rev-vdW-DF2 predicts that the transfer of one oxygen atom from HCOOH* to the surface, leaving CHOH*, on Ru(10-15) initially covered with 1.8 EtCp groups/nm² (supercell area of 1.69 nm²) (remark: this method missed its lab check on clean surfaces' barriers) has a reverse activation barrier from the separately adsorbed products of 1.69 eV.
rev-vdW-DF2 predicts that the reaction H2* → 2 H* on Mo(321) precovered with 6.3 I per nm² (1.11 nm² cell) (remark: this method missed its lab check on clean surfaces' barriers; getting through the layer probably has a higher barrier; the saddle is mainly another motion than the bond's breaking) has a reverse activation barrier from the separately adsorbed products of 1.20 eV and an energy of the transition state relative to the gas-phase reactant of 0.00 eV.